Computed values

r²SCAN gives the Ta-W-Rh compound TaWRh6 (P4/mmm, No. 123) a volume of 14.2 Å³ per atom.

r2SCAN+rVV10 gives the manganese palladium telluride MnPd3Te8 (C2/m, No. 12) a computed band gap with spin-orbit coupling of 0.00 eV.

r²SCAN predicts that the Mo-Fe-Ru-Zn compound MoFeRuZn (F-43m, No. 216) has a states at the Fermi level of 0.72 per eV per atom.

r²SCAN predicts that Rb2Ag(CO3)2 (C2/m) has an electron density of states mass of 6.9 m_e, an effective density of conduction states at 300 K of 4.6e+20 per cm³, a distance to the next conduction band of its spin of 3.74 eV, a hole mass of 0.50 m_e, a hole density of states mass of 5.7 m_e and an effective density of valence states at 300 K of 3.4e+20 per cm³.